Calculated properties

Compound & Space group & Theory & Average nearest-neighbor distance around Pt (CN = 10) [angstrom] & Average nearest-neighbor distance around Pd (CN = 10) [angstrom] \\
\hline
monoclinic Pd₃PtSi₄ (palladium platinum silicide) & #6 & r²SCAN & 2.666 & 2.668 \\
monoclinic PdPtNi₂Si₄ (palladium platinum nickel silicide) & #6 & r²SCAN & 2.620 & 2.621 \\
monoclinic La-Pd-Pt-Ga compound La₂Pd₄Pt₂Ga & #12 & r²SCAN & 2.855 & 2.902 \\